Calculated properties

Ga$_{3}$La (P6$_{3}$/mmc, No. 194) | PBE | E$_{f}$ -0.60 eV per atom
LiCr2Cl6 (C2) | r2SCAN+U | cell volume per atom 20.1 Å3/atom